Computed values

The (100) surface of Sn6Ge3PbSi2 in C2 (13.3 Å film) was studied in DFT (PBE), where its density of electronic states g(E) within roughly 0.2 eV on either side of the Fermi level equals 0.216 states/eV per atom.